Relaxed structures from a DFT study of Ru(acac)2(CO)2 adsorbed on Ru(10-15) precovered with 8.9 H per nm²

They can include metastable forms and reference structures, such as a clean host or a free molecule. Learned potentials proposed many of the starting structures, and made any amorphous part.

A slab (C12H29O6Ru101), relaxed in rev-vdW-DF2 with the first 50 atoms held:
148
Lattice="14.2115 0 0 -6.4626 11.9131 0 0 0 27.5" pbc="T T F"
Ru 7.378 0.919 6
Ru 6.086 3.301 6
Ru 4.793 5.684 6
Ru 3.501 8.067 6
Ru 2.208 10.449 6
Ru 0.273 0.148 6.134
Ru -1.02 2.53 6.134
Ru -2.312 4.913 6.134
Ru -3.605 7.296 6.134
Ru -4.897 9.678 6.134
Ru 4.793 1.058 6.803
Ru 3.501 3.441 6.803
Ru 2.208 5.824 6.803
Ru 0.916 8.206 6.803
Ru -0.377 10.589 6.803
Ru 11.899 0.287 6.937
Ru 10.607 2.67 6.937
Ru 9.314 5.053 6.937
Ru 8.022 7.435 6.937
Ru 6.729 9.818 6.937
Ru 2.208 1.198 7.607
Ru 0.916 3.581 7.607
Ru -0.377 5.963 7.607
Ru -1.669 8.346 7.607
Ru -2.962 10.729 7.607
Ru 9.314 0.427 7.741
Ru 8.022 2.81 7.741
Ru 6.729 5.192 7.741
Ru 5.437 7.575 7.741
Ru 4.144 9.957 7.741
Ru -0.377 1.338 8.41
Ru -1.669 3.72 8.41
Ru -2.962 6.103 8.41
Ru -4.254 8.485 8.41
Ru -5.547 10.868 8.41
Ru 6.729 0.567 8.544
Ru 5.437 2.949 8.544
Ru 4.144 5.332 8.544
Ru 2.852 7.714 8.544
Ru 1.559 10.097 8.544
Ru 11.25 1.477 9.214
Ru 9.957 3.86 9.214
Ru 8.665 6.242 9.214
Ru 7.372 8.625 9.214
Ru 6.08 11.008 9.214
Ru 4.144 0.706 9.348
Ru 2.852 3.089 9.348
Ru 1.559 5.471 9.348
Ru 0.267 7.854 9.348
Ru -1.026 10.237 9.348
Ru 8.669 1.618 10.023
Ru 7.378 4 10.023
Ru 6.079 6.378 10.019
Ru 4.786 8.762 10.018
Ru 3.499 11.149 10.017
Ru 1.56 0.837 10.122
Ru 0.257 3.237 10.114
Ru -1.028 5.609 10.116
Ru -2.32 8.003 10.137
Ru -3.607 10.379 10.133
Ru 6.067 1.74 10.812
Ru 4.78 4.127 10.788
Ru 3.49 6.519 10.786
Ru 2.2 8.906 10.797
Ru 0.905 11.286 10.778
Ru 13.157 0.966 10.939
Ru 11.86 3.359 10.937
Ru 8.008 10.508 10.947
Ru 10.572 5.748 10.952
Ru 9.291 8.142 10.956
Ru 3.498 1.87 11.602
Ru 2.178 4.247 11.608
Ru 0.869 6.661 11.616
Ru -0.409 9.038 11.609
Ru -1.693 11.433 11.606
Ru 10.594 1.131 11.719
Ru 9.304 3.493 11.723
Ru 8.013 5.888 11.717
Ru 6.715 8.259 11.717
Ru 5.417 10.659 11.722
Ru 0.845 2.059 12.313
Ru -0.444 4.407 12.342
Ru -1.697 6.768 12.32
Ru -2.98 9.186 12.389
Ru 7.997 1.258 12.492
Ru 5.408 6.004 12.502
Ru 4.113 8.379 12.532
Ru 2.809 10.784 12.532
Ru -4.306 11.561 12.504
Ru 6.673 3.601 12.554
H 1.212 5.199 13.028
Ru 10.043 6.925 13.13
Ru 7.307 11.771 13.137
H 9.609 0.583 13.249
Ru 12.581 2.224 13.15
Ru 11.321 4.617 13.156
H 7.025 5.343 13.23
H 5.735 7.727 13.237
Ru 1.598 8.541 13.249
Ru 8.627 9.318 13.194
H 4.457 10.112 13.224
Ru 5.459 1.374 13.347
H 8.3 2.991 13.253
Ru 4.151 3.809 13.261
Ru 2.876 6.155 13.26
Ru 0.251 10.879 13.314
H 8.519 7.616 13.762
H 7.122 10.112 13.81
C 2.078 0.833 14.047
H 5.668 3.112 14.088
H 3.031 7.767 14.143
H 1.821 10.226 14.055
H 12.752 0.807 14.287
O 1.792 1.999 14.337
H 11.596 3.221 14.287
H 10.269 5.569 14.302
H 3.773 5.13 14.439
O -2.351 9.84 14.368
H -1.019 7.624 14.565
C -1.047 9.781 14.783
O 4.414 0.745 15.152
C -0.656 8.403 15.258
O -4.988 9.711 15.279
Ru -3.602 11.271 15.256
C 5.691 0.37 15.409
H 0.44 8.288 15.386
C -0.371 10.898 15.385
H 6.933 8.63 15.695
H 7.973 7.202 15.778
H 0.47 10.648 16.039
H 7.535 1.184 16.192
H 6.164 2.33 16.189
H -1.124 8.199 16.24
C 6.451 1.283 16.343
C 7.724 8.148 16.288
C 1.777 0.326 16.41
C 8.934 9.027 16.354
O -2.708 10.54 17
O 1.121 0.856 17.2
H 7.359 7.917 17.295
H 6.21 1.002 17.384
C -4.521 9.058 17.529
C -3.295 9.707 17.774
H 9.317 8.43 18.336
H -1.513 9.191 18.841
C -2.563 9.434 19.062
H -3.015 8.618 19.636
H -2.56 10.349 19.674

A slab (C12H29O6Ru101), relaxed in rev-vdW-DF2 with the first 50 atoms held:
148
Lattice="14.2115 0 0 -6.4626 11.9131 0 0 0 27.5" pbc="T T F"
Ru 7.378 0.919 6
Ru 6.086 3.301 6
Ru 4.793 5.684 6
Ru 3.501 8.067 6
Ru 2.208 10.449 6
Ru 0.273 0.148 6.134
Ru -1.02 2.53 6.134
Ru -2.312 4.913 6.134
Ru -3.605 7.296 6.134
Ru -4.897 9.678 6.134
Ru 4.793 1.058 6.803
Ru 3.501 3.441 6.803
Ru 2.208 5.824 6.803
Ru 0.916 8.206 6.803
Ru -0.377 10.589 6.803
Ru 11.899 0.287 6.937
Ru 10.607 2.67 6.937
Ru 9.314 5.053 6.937
Ru 8.022 7.435 6.937
Ru 6.729 9.818 6.937
Ru 2.208 1.198 7.607
Ru 0.916 3.581 7.607
Ru -0.377 5.963 7.607
Ru -1.669 8.346 7.607
Ru -2.962 10.729 7.607
Ru 9.314 0.427 7.741
Ru 8.022 2.81 7.741
Ru 6.729 5.192 7.741
Ru 5.437 7.575 7.741
Ru 4.144 9.957 7.741
Ru -0.377 1.338 8.41
Ru -1.669 3.72 8.41
Ru -2.962 6.103 8.41
Ru -4.254 8.485 8.41
Ru -5.547 10.868 8.41
Ru 6.729 0.567 8.544
Ru 5.437 2.949 8.544
Ru 4.144 5.332 8.544
Ru 2.852 7.714 8.544
Ru 1.559 10.097 8.544
Ru 11.25 1.477 9.214
Ru 9.957 3.86 9.214
Ru 8.665 6.242 9.214
Ru 7.372 8.625 9.214
Ru 6.08 11.008 9.214
Ru 4.144 0.706 9.348
Ru 2.852 3.089 9.348
Ru 1.559 5.471 9.348
Ru 0.267 7.854 9.348
Ru -1.026 10.237 9.348
Ru 8.669 1.618 10.022
Ru 7.377 4 10.023
Ru 6.081 6.379 10.021
Ru 4.785 8.762 10.017
Ru 3.499 11.149 10.017
Ru 1.559 0.837 10.122
Ru 0.257 3.237 10.116
Ru -1.028 5.607 10.115
Ru -2.321 8.003 10.137
Ru -3.607 10.378 10.133
Ru 6.067 1.741 10.811
Ru 4.782 4.13 10.799
Ru 3.494 6.519 10.797
Ru 2.201 8.906 10.796
Ru 0.904 11.285 10.777
Ru 13.158 0.966 10.939
Ru 11.861 3.359 10.937
Ru 8.008 10.507 10.947
Ru 10.571 5.748 10.952
Ru 9.292 8.142 10.956
Ru 3.493 1.866 11.6
Ru 2.176 4.246 11.612
Ru 0.865 6.659 11.617
Ru -0.412 9.039 11.606
Ru -1.694 11.431 11.604
Ru 10.593 1.131 11.718
Ru 9.305 3.493 11.722
Ru 8.016 5.886 11.715
Ru 6.715 8.262 11.716
Ru 5.417 10.66 11.722
Ru 0.846 2.059 12.314
Ru -0.446 4.405 12.342
Ru -1.697 6.768 12.318
Ru -2.98 9.186 12.389
Ru 7.998 1.256 12.491
Ru 5.409 6.006 12.53
Ru 4.115 8.393 12.53
Ru 2.808 10.786 12.531
Ru -4.306 11.561 12.505
Ru 6.685 3.597 12.552
H 1.205 5.227 13.028
Ru 12.58 2.223 13.15
Ru 10.042 6.924 13.131
Ru 7.307 11.771 13.137
Ru 4.158 3.793 13.248
Ru 11.32 4.617 13.157
H 7.039 5.345 13.224
H 5.744 7.74 13.23
Ru 1.596 8.543 13.245
Ru 8.626 9.319 13.194
H 4.457 10.12 13.228
H 9.607 0.582 13.251
Ru 5.457 1.372 13.344
H 8.307 2.987 13.255
Ru 2.872 6.165 13.251
Ru 0.25 10.877 13.314
H 8.524 7.618 13.768
H 7.123 10.116 13.815
C 2.079 0.832 14.049
H 5.674 3.098 14.083
H 3.015 7.774 14.142
H 1.823 10.227 14.055
H 4.267 5.407 14.159
H 12.749 0.804 14.286
O 1.793 1.998 14.34
H 11.59 3.219 14.286
H 10.272 5.571 14.306
O -2.352 9.839 14.367
H -1.018 7.622 14.559
C -1.047 9.779 14.78
O 4.416 0.743 15.152
C -0.657 8.4 15.255
O -4.987 9.71 15.28
Ru -3.6 11.269 15.257
C 5.693 0.367 15.408
H 0.439 8.286 15.385
C -0.371 10.895 15.385
H 6.932 8.633 15.694
H 7.97 7.204 15.781
H 0.469 10.644 16.039
H 7.539 1.181 16.188
H 6.168 2.326 16.188
H -1.13 8.195 16.234
C 6.455 1.279 16.34
C 7.722 8.151 16.289
C 1.78 0.326 16.412
C 8.933 9.029 16.355
O -2.706 10.534 17
O 1.126 0.857 17.201
H 7.355 7.921 17.297
H 6.216 0.998 17.383
C -4.524 9.06 17.531
C -3.293 9.702 17.773
H 9.311 8.434 18.339
H -1.587 8.925 18.8
C -2.547 9.404 19.047
H -2.314 10.347 19.563
H -3.11 8.745 19.717

A slab (C12H29O6Ru101), relaxed in rev-vdW-DF2 with the first 50 atoms held:
148
Lattice="14.2115 0 0 -6.4626 11.9131 0 0 0 27.5" pbc="T T F"
Ru 7.378 0.919 6
Ru 6.086 3.301 6
Ru 4.793 5.684 6
Ru 3.501 8.067 6
Ru 2.208 10.449 6
Ru 0.273 0.148 6.134
Ru -1.02 2.53 6.134
Ru -2.312 4.913 6.134
Ru -3.605 7.296 6.134
Ru -4.897 9.678 6.134
Ru 4.793 1.058 6.803
Ru 3.501 3.441 6.803
Ru 2.208 5.824 6.803
Ru 0.916 8.206 6.803
Ru -0.377 10.589 6.803
Ru 11.899 0.287 6.937
Ru 10.607 2.67 6.937
Ru 9.314 5.053 6.937
Ru 8.022 7.435 6.937
Ru 6.729 9.818 6.937
Ru 2.208 1.198 7.607
Ru 0.916 3.581 7.607
Ru -0.377 5.963 7.607
Ru -1.669 8.346 7.607
Ru -2.962 10.729 7.607
Ru 9.314 0.427 7.741
Ru 8.022 2.81 7.741
Ru 6.729 5.192 7.741
Ru 5.437 7.575 7.741
Ru 4.144 9.957 7.741
Ru -0.377 1.338 8.41
Ru -1.669 3.72 8.41
Ru -2.962 6.103 8.41
Ru -4.254 8.485 8.41
Ru -5.547 10.868 8.41
Ru 6.729 0.567 8.544
Ru 5.437 2.949 8.544
Ru 4.144 5.332 8.544
Ru 2.852 7.714 8.544
Ru 1.559 10.097 8.544
Ru 11.25 1.477 9.214
Ru 9.957 3.86 9.214
Ru 8.665 6.242 9.214
Ru 7.372 8.625 9.214
Ru 6.08 11.008 9.214
Ru 4.144 0.706 9.348
Ru 2.852 3.089 9.348
Ru 1.559 5.471 9.348
Ru 0.267 7.854 9.348
Ru -1.026 10.237 9.348
Ru 8.673 1.613 10.029
Ru 7.376 3.998 10.027
Ru 6.076 6.38 10.016
Ru 4.788 8.763 10.027
Ru 3.502 11.152 10.028
Ru 1.564 0.843 10.113
Ru 0.257 3.246 10.098
Ru -1.028 5.611 10.113
Ru -2.322 8.002 10.134
Ru -3.598 10.379 10.122
Ru 6.067 1.74 10.805
Ru 4.782 4.128 10.787
Ru 3.488 6.518 10.771
Ru 2.194 8.908 10.789
Ru 0.902 11.285 10.776
Ru 11.856 3.354 10.931
Ru 10.571 5.74 10.949
Ru 9.292 8.124 10.942
Ru 13.166 0.957 10.967
Ru 8.005 10.511 10.952
Ru 3.497 1.877 11.6
Ru 2.186 4.253 11.605
Ru 0.87 6.665 11.614
Ru -0.415 9.035 11.618
Ru -1.69 11.429 11.601
Ru 10.597 1.136 11.729
Ru 9.3 3.489 11.726
Ru 8.01 5.886 11.715
Ru 6.723 8.26 11.723
Ru 5.421 10.642 11.764
Ru 0.87 2.098 12.294
Ru -0.443 4.403 12.334
Ru -1.698 6.769 12.316
Ru -3.013 9.187 12.378
Ru -4.254 11.543 12.403
Ru 7.984 1.249 12.5
Ru 5.394 6.006 12.505
Ru 4.096 8.357 12.515
Ru 2.766 10.775 12.547
Ru 6.661 3.595 12.56
H 1.167 5.263 13.012
Ru 10.046 6.911 13.129
H 9.613 0.57 13.248
Ru 12.586 2.273 13.153
Ru 11.323 4.616 13.154
H 7.011 5.338 13.224
H 5.723 7.733 13.244
Ru 8.637 9.306 13.158
H 4.378 10.075 13.2
Ru 7.488 11.827 13.196
H 8.295 2.983 13.251
Ru 4.141 3.812 13.264
Ru 2.871 6.16 13.271
Ru 1.589 8.53 13.262
Ru 0.224 10.883 13.316
Ru 5.415 1.372 13.356
H 6.035 10.915 13.466
H 8.538 7.621 13.773
C 1.544 0.755 14.058
H 5.66 3.099 14.093
H 1.788 10.209 14.085
H 13.047 0.943 14.341
O 1.631 2 14.296
H 11.596 3.227 14.309
H 10.282 5.572 14.312
H 2.575 7.525 14.408
O -2.468 9.873 14.352
H 3.686 5.105 14.465
H -1.018 7.695 14.571
C -1.174 9.845 14.797
O 4.202 0.764 15.045
O -5.227 9.753 15.232
Ru -3.799 11.284 15.196
C -0.771 8.484 15.305
C 5.476 0.452 15.392
C -0.523 10.992 15.36
H 0.305 8.426 15.544
H 6.68 8.73 15.576
H 7.67 7.266 15.7
H 0.309 10.773 16.037
C 7.436 8.224 16.196
H -1.343 8.251 16.222
H 7.209 1.338 16.339
H 5.768 2.395 16.286
C 8.671 9.063 16.299
C 1.654 0.374 16.389
C 6.113 1.363 16.416
O -2.928 10.5 16.963
O 1.069 0.94 17.208
H 7.024 8.008 17.19
H 5.822 1.02 17.426
C -4.793 9.07 17.475
C -3.542 9.681 17.725
H 9.022 8.454 18.28
H -1.877 8.83 18.76
C -2.816 9.35 19.004
H -2.544 10.281 19.52
H -3.409 8.715 19.671

A slab (C12H29O6Ru101), relaxed in rev-vdW-DF2 with the first 50 atoms held:
148
Lattice="14.2115 0 0 -6.4626 11.9131 0 0 0 27.5" pbc="T T F"
Ru 7.378 0.919 6
Ru 6.086 3.301 6
Ru 4.793 5.684 6
Ru 3.501 8.067 6
Ru 2.208 10.449 6
Ru 0.273 0.148 6.134
Ru -1.02 2.53 6.134
Ru -2.312 4.913 6.134
Ru -3.605 7.296 6.134
Ru -4.897 9.678 6.134
Ru 4.793 1.058 6.803
Ru 3.501 3.441 6.803
Ru 2.208 5.824 6.803
Ru 0.916 8.206 6.803
Ru -0.377 10.589 6.803
Ru 11.899 0.287 6.937
Ru 10.607 2.67 6.937
Ru 9.314 5.053 6.937
Ru 8.022 7.435 6.937
Ru 6.729 9.818 6.937
Ru 2.208 1.198 7.607
Ru 0.916 3.581 7.607
Ru -0.377 5.963 7.607
Ru -1.669 8.346 7.607
Ru -2.962 10.729 7.607
Ru 9.314 0.427 7.741
Ru 8.022 2.81 7.741
Ru 6.729 5.192 7.741
Ru 5.437 7.575 7.741
Ru 4.144 9.957 7.741
Ru -0.377 1.338 8.41
Ru -1.669 3.72 8.41
Ru -2.962 6.103 8.41
Ru -4.254 8.485 8.41
Ru -5.547 10.868 8.41
Ru 6.729 0.567 8.544
Ru 5.437 2.949 8.544
Ru 4.144 5.332 8.544
Ru 2.852 7.714 8.544
Ru 1.559 10.097 8.544
Ru 11.25 1.477 9.214
Ru 9.957 3.86 9.214
Ru 8.665 6.242 9.214
Ru 7.372 8.625 9.214
Ru 6.08 11.008 9.214
Ru 4.144 0.706 9.348
Ru 2.852 3.089 9.348
Ru 1.559 5.471 9.348
Ru 0.267 7.854 9.348
Ru -1.026 10.237 9.348
Ru 8.673 1.613 10.028
Ru 7.376 3.998 10.026
Ru 6.075 6.38 10.017
Ru 4.79 8.764 10.027
Ru 3.501 11.152 10.027
Ru 1.564 0.842 10.112
Ru 0.257 3.247 10.098
Ru -1.029 5.611 10.114
Ru -2.323 8 10.134
Ru -3.598 10.379 10.122
Ru 6.066 1.74 10.805
Ru 4.783 4.129 10.787
Ru 3.49 6.521 10.781
Ru 2.199 8.907 10.799
Ru 0.902 11.285 10.775
Ru 11.857 3.355 10.931
Ru 10.571 5.741 10.949
Ru 9.291 8.124 10.943
Ru 13.166 0.956 10.967
Ru 8.005 10.511 10.952
Ru 3.496 1.875 11.598
Ru 2.183 4.251 11.605
Ru 0.865 6.663 11.617
Ru -0.42 9.034 11.617
Ru -1.692 11.43 11.599
Ru 10.597 1.137 11.728
Ru 9.3 3.489 11.725
Ru 8.01 5.885 11.715
Ru 6.725 8.258 11.723
Ru 5.421 10.645 11.762
Ru 0.869 2.098 12.293
Ru -0.445 4.403 12.334
Ru -1.697 6.769 12.316
Ru -3.012 9.187 12.378
Ru -4.254 11.542 12.404
Ru 7.984 1.251 12.498
Ru 5.403 6 12.505
Ru 4.098 8.354 12.543
Ru 2.766 10.787 12.545
Ru 6.662 3.592 12.559
H 1.181 5.241 13.019
Ru 10.046 6.91 13.129
Ru 12.585 2.272 13.154
Ru 11.321 4.616 13.153
H 7.016 5.335 13.228
H 5.738 7.736 13.238
Ru 8.637 9.306 13.158
H 4.382 10.081 13.193
Ru 7.489 11.827 13.196
H 9.614 0.577 13.251
H 8.295 2.982 13.253
Ru 4.142 3.809 13.263
Ru 2.869 6.149 13.261
Ru 1.576 8.54 13.251
Ru 0.222 10.885 13.313
Ru 5.415 1.372 13.356
H 6.033 10.916 13.463
H 8.54 7.621 13.774
C 1.543 0.755 14.057
H 5.661 3.1 14.093
H 3.027 7.767 14.138
H 1.78 10.219 14.079
H 13.048 0.942 14.343
O 1.632 2 14.296
H 11.591 3.224 14.307
H 10.277 5.57 14.311
O -2.464 9.87 14.354
H 3.71 5.102 14.457
H -1.032 7.696 14.581
C -1.165 9.85 14.79
O 4.201 0.765 15.043
O -5.223 9.75 15.233
Ru -3.796 11.282 15.195
C -0.75 8.49 15.296
C 5.476 0.457 15.393
C -0.519 10.998 15.358
H 0.336 8.427 15.494
H 6.69 8.72 15.586
H 7.683 7.258 15.699
H 0.314 10.782 16.035
C 7.449 8.213 16.2
H -1.282 8.269 16.241
H 7.203 1.347 16.343
H 5.76 2.4 16.289
C 8.683 9.054 16.299
C 1.65 0.367 16.385
C 6.107 1.368 16.418
O -2.92 10.502 16.96
O 1.057 0.927 17.203
H 7.044 7.993 17.195
H 5.816 1.024 17.428
C -4.773 9.057 17.47
C -3.527 9.676 17.721
H 9.049 8.434 18.274
H -1.765 9.102 18.791
C -2.809 9.368 19.009
H -3.283 8.556 19.571
H -2.787 10.275 19.633

A slab (C12H29O6Ru101), relaxed in rev-vdW-DF2 with the first 50 atoms held:
148
Lattice="14.2115 0 0 -6.4626 11.9131 0 0 0 27.5" pbc="T T F"
Ru 7.378 0.919 6
Ru 6.086 3.301 6
Ru 4.793 5.684 6
Ru 3.501 8.067 6
Ru 2.208 10.449 6
Ru 0.273 0.148 6.134
Ru -1.02 2.53 6.134
Ru -2.312 4.913 6.134
Ru -3.605 7.296 6.134
Ru -4.897 9.678 6.134
Ru 4.793 1.058 6.803
Ru 3.501 3.441 6.803
Ru 2.208 5.824 6.803
Ru 0.916 8.206 6.803
Ru -0.377 10.589 6.803
Ru 11.899 0.287 6.937
Ru 10.607 2.67 6.937
Ru 9.314 5.053 6.937
Ru 8.022 7.435 6.937
Ru 6.729 9.818 6.937
Ru 2.208 1.198 7.607
Ru 0.916 3.581 7.607
Ru -0.377 5.963 7.607
Ru -1.669 8.346 7.607
Ru -2.962 10.729 7.607
Ru 9.314 0.427 7.741
Ru 8.022 2.81 7.741
Ru 6.729 5.192 7.741
Ru 5.437 7.575 7.741
Ru 4.144 9.957 7.741
Ru -0.377 1.338 8.41
Ru -1.669 3.72 8.41
Ru -2.962 6.103 8.41
Ru -4.254 8.485 8.41
Ru -5.547 10.868 8.41
Ru 6.729 0.567 8.544
Ru 5.437 2.949 8.544
Ru 4.144 5.332 8.544
Ru 2.852 7.714 8.544
Ru 1.559 10.097 8.544
Ru 11.25 1.477 9.214
Ru 9.957 3.86 9.214
Ru 8.665 6.242 9.214
Ru 7.372 8.625 9.214
Ru 6.08 11.008 9.214
Ru 4.144 0.706 9.348
Ru 2.852 3.089 9.348
Ru 1.559 5.471 9.348
Ru 0.267 7.854 9.348
Ru -1.026 10.237 9.348
Ru 8.665 1.618 10.026
Ru 7.372 4 10.026
Ru 6.079 6.383 10.028
Ru 4.788 8.765 10.028
Ru 3.495 11.148 10.027
Ru 1.565 0.847 10.116
Ru 0.273 3.23 10.116
Ru -1.019 5.613 10.115
Ru -2.313 7.995 10.115
Ru -3.605 10.378 10.115
Ru 6.068 1.751 10.764
Ru 4.775 4.133 10.766
Ru 3.482 6.515 10.763
Ru 2.191 8.898 10.767
Ru 0.898 11.281 10.766
Ru 11.868 3.356 10.949
Ru 13.162 0.972 10.955
Ru 10.576 5.739 10.955
Ru 9.282 8.12 10.951
Ru 7.991 10.504 10.954
Ru 3.481 1.894 11.631
Ru 2.19 4.273 11.63
Ru 0.899 6.657 11.631
Ru -0.395 9.041 11.629
Ru -1.688 11.421 11.63
Ru 10.597 1.123 11.724
Ru 9.305 3.506 11.724
Ru 8.014 5.889 11.721
Ru 6.719 8.269 11.727
Ru 5.428 10.653 11.722
Ru 0.884 2.022 12.332
Ru -0.409 4.407 12.33
Ru -1.7 6.79 12.33
Ru -2.993 9.171 12.33
Ru -4.287 11.554 12.332
Ru 7.956 1.234 12.52
Ru 6.661 3.611 12.518
Ru 5.365 5.999 12.523
Ru 4.082 8.379 12.521
Ru 2.783 10.763 12.516
H 9.586 0.588 13.227
Ru 12.642 2.239 13.154
H 8.301 2.957 13.231
Ru 11.354 4.618 13.156
H 6.993 5.352 13.209
Ru 10.06 7.006 13.158
H 5.712 7.723 13.244
Ru 8.765 9.382 13.157
H 4.437 10.1 13.214
Ru 7.471 11.762 13.16
Ru 5.441 1.407 13.287
Ru 4.149 3.789 13.292
Ru 2.854 6.181 13.287
Ru 1.565 8.553 13.287
Ru 0.271 10.941 13.286
H 12.926 0.864 14.282
H 11.618 3.216 14.283
H 10.387 5.631 14.296
H 9.044 7.993 14.291
H 7.743 10.355 14.282
H 6.028 0.189 14.475
H 4.692 2.534 14.472
H 3.371 4.922 14.456
H 2.163 7.342 14.481
H 0.84 9.706 14.467
H 8.168 5.544 15.244
H 10.858 0.012 15.43
H 3.383 10.432 15.41
H 7.298 3.991 15.515
C 7.652 4.918 15.985
C 4.014 11.087 16.027
H 12.942 0.006 16.54
H 5.193 4.05 16.526
C 6.546 5.694 16.641
C 5.114 10.288 16.669
H 8.396 4.659 16.757
H -4.804 10.53 16.772
H 3.371 11.496 16.826
C 5.32 5.061 16.913
O 6.836 6.908 16.931
C 6.347 10.911 16.93
H 2.193 5.459 16.982
O 4.817 9.074 16.953
H 0.933 0.175 17.242
H 2.992 3.879 17.2
C -5.428 11.034 17.53
C 2.906 4.895 17.604
C 4.227 5.617 17.603
C 7.45 10.338 17.59
O 4.223 6.715 18.263
O 7.456 9.241 18.251
Ru 5.837 7.983 18.401
H -4.911 10.951 18.495
H 2.497 4.862 18.623
C 6.681 6.957 19.711
C 5.008 9.001 19.729
O 7.205 6.327 20.525
O 4.494 9.625 20.553

A slab (C12H29O6Ru101), relaxed in rev-vdW-DF2 with the first 50 atoms held:
148
Lattice="14.2115 0 0 -6.4626 11.9131 0 0 0 27.5" pbc="T T F"
Ru 7.378 0.919 6
Ru 6.086 3.301 6
Ru 4.793 5.684 6
Ru 3.501 8.067 6
Ru 2.208 10.449 6
Ru 0.273 0.148 6.134
Ru -1.02 2.53 6.134
Ru -2.312 4.913 6.134
Ru -3.605 7.296 6.134
Ru -4.897 9.678 6.134
Ru 4.793 1.058 6.803
Ru 3.501 3.441 6.803
Ru 2.208 5.824 6.803
Ru 0.916 8.206 6.803
Ru -0.377 10.589 6.803
Ru 11.899 0.287 6.937
Ru 10.607 2.67 6.937
Ru 9.314 5.053 6.937
Ru 8.022 7.435 6.937
Ru 6.729 9.818 6.937
Ru 2.208 1.198 7.607
Ru 0.916 3.581 7.607
Ru -0.377 5.963 7.607
Ru -1.669 8.346 7.607
Ru -2.962 10.729 7.607
Ru 9.314 0.427 7.741
Ru 8.022 2.81 7.741
Ru 6.729 5.192 7.741
Ru 5.437 7.575 7.741
Ru 4.144 9.957 7.741
Ru -0.377 1.338 8.41
Ru -1.669 3.72 8.41
Ru -2.962 6.103 8.41
Ru -4.254 8.485 8.41
Ru -5.547 10.868 8.41
Ru 6.729 0.567 8.544
Ru 5.437 2.949 8.544
Ru 4.144 5.332 8.544
Ru 2.852 7.714 8.544
Ru 1.559 10.097 8.544
Ru 11.25 1.477 9.214
Ru 9.957 3.86 9.214
Ru 8.665 6.242 9.214
Ru 7.372 8.625 9.214
Ru 6.08 11.008 9.214
Ru 4.144 0.706 9.348
Ru 2.852 3.089 9.348
Ru 1.559 5.471 9.348
Ru 0.267 7.854 9.348
Ru -1.026 10.237 9.348
Ru 8.666 1.619 10.014
Ru 7.371 4.003 10.004
Ru 6.085 6.383 10.001
Ru 4.799 8.764 10.008
Ru 3.495 11.153 10.012
Ru 1.563 0.839 10.121
Ru 0.263 3.237 10.134
Ru -1.031 5.62 10.137
Ru -2.317 7.982 10.146
Ru -3.622 10.361 10.129
Ru 6.069 1.754 10.772
Ru 4.774 4.139 10.769
Ru 3.5 6.522 10.795
Ru 2.197 8.897 10.806
Ru 0.904 11.277 10.804
Ru 11.874 3.369 10.935
Ru 10.589 5.747 10.903
Ru 9.302 8.114 10.932
Ru 7.995 10.516 10.948
Ru 13.166 0.979 10.955
Ru 3.478 1.894 11.623
Ru 2.203 4.25 11.62
Ru 0.903 6.664 11.608
Ru -0.38 9.015 11.611
Ru -1.73 11.417 11.631
Ru 10.589 1.127 11.737
Ru 9.281 3.509 11.722
Ru 7.975 5.868 11.724
Ru 6.696 8.247 11.735
Ru 5.377 10.626 11.711
Ru 0.898 2.021 12.366
Ru -0.407 4.383 12.382
Ru -2.969 9.172 12.427
Ru -4.31 11.58 12.351
Ru 7.975 1.252 12.5
Ru 6.67 3.626 12.472
Ru 5.417 5.988 12.456
Ru 4.117 8.385 12.476
Ru 2.798 10.788 12.504
Ru -1.643 6.813 12.554
H 1.212 5.29 12.977
Ru 12.585 2.181 13.112
Ru 11.228 4.574 13.102
H 9.646 0.607 13.241
H 8.277 3.003 13.216
Ru 9.936 6.853 13.152
Ru 8.654 9.361 13.153
H -1.725 10.47 13.195
Ru 7.352 11.749 13.189
Ru 5.453 1.433 13.275
Ru 4.198 3.78 13.281
Ru 2.943 6.178 13.268
Ru 1.644 8.578 13.285
Ru 0.258 10.957 13.267
H 7.138 8.342 13.435
H 5.81 10.902 13.42
H 1.198 0.611 13.686
H -0.072 3.108 13.673
H 3.195 7.812 14.099
H 1.756 10.283 14.1
C -0.726 7.293 14.232
H 7.594 10.334 14.231
H 12.852 0.828 14.321
C -3.67 8.512 14.275
H 6.439 0.429 14.402
H 3.822 5.111 14.43
H 4.889 2.645 14.492
H 8.132 5.304 14.643
O 0.352 7.664 14.686
C 9.121 5.709 14.895
C 10.164 4.646 14.953
O -4.412 9.279 14.953
O 11.453 5.074 15.106
Ru -2.42 7.124 15.223
H 8.901 2.929 15.311
H 10.649 2.61 15.509
C 9.852 3.352 15.662
H 7.052 7.262 15.689
O -1.915 8.991 15.945
C 9.076 6.636 16.024
H -0.296 11.133 16.427
C 7.737 7.081 16.532
O 10.117 7.069 16.593
H 9.766 3.555 16.745
O -1.275 6.315 16.733
C -1.153 9.248 16.946
H 7.294 6.276 17.143
H 7.841 7.986 17.141
H -1.938 11.236 17.082
C -0.974 10.721 17.195
C -0.574 6.93 17.611
C -0.497 8.319 17.761
H 0.974 5.497 17.924
H -0.549 10.922 18.185
C 0.211 6.022 18.519
H 0.127 8.707 18.564
H -0.454 5.256 18.941
H 0.703 6.574 19.328
